Ba4SnSiTe8 (Pm) was studied in MACE-MPA-0 (machine-learned potential) (remark: without LO-TO splitting), where its highest Γ-point phonon frequency equals 344 cm-1.